formula  space group  system  theory  computed electronic band gap [eV]  lab value
As2 Ca1 Sb2 Sr1  Pm, No. 6  -  DFT-HSE06  0.00  -
YAgHfS4  Imma  -  HISS  2.10  -
CdAl2S4  P-42m  -  DFT-HSE06  3.44  CdAl2S4 (tetragonal, I-4): band gap 4.2 eV (approximate)
KTlI2  R3m  -  DFT-PBEsol  2.65  -
CsLiWO4  I-4  -  GW (G₀W₀@r2SCAN)  6.90  -
BaAg2AlSn intermetallic  Imm2, No. 44  -  DFT-r2SCAN  0.00  -
indium aluminum antimonide (In2Al3Sb5)  Imm2, No. 44  -  DFT-PBEsol  0.68  -
Ag1 Ge1 In1 S1 Te3  P1, No. 1  -  LC-ωPBE  5.68  -
Hf1 K2 O6 Te1  Fm-3m, No. 225  +1.2% strain applied along the [001] axis  r2SCAN-L  2.57  -
Ge1 Hf1 Se4  I4_1/a, No. 88  +2.4% strain along [100], no Poisson relaxation  DFT-HSE06  0.00  -
Pd10ZnHg intermetallic  C2/m, No. 12  -  DFT-PBEsol  0.00  -
Ti3Au  P4/mmm  on the lattice of Ti3Cu  LDA (VWN)  0.00  unstrained Ti3Au (A15, Pm-3n): band gap 0 eV (a metal, no gap)